{"compound": "cubic trisodium oxybromide", "space_group": "Pm-3m, no. 221", "method": "r2SCAN", "bulk modulus [GPa]": 36, "observed": "bulk modulus 58.6 GPa (cubic)"}
{"compound": "rhombohedral Ti2Ni2Be15", "space_group": "R-3m, no. 166", "method": "r2SCAN", "formation energy [eV per atom]": -0.3}